DFT results

formula & space group & case & theory & remark & result \\
\hline
MgCdSeTe & Pmm2 & on the lattice of MgZnSeTe & r2SCAN meta-GGA & without LO-TO splitting & maximum zone-center phonon frequency (no LO-TO splitting) 327 cm^-1 \\
calcite-type iron borate & - & - & DFT-LDA & not the ground state & magnetic moment 0.76 Bohr magnetons per atom \\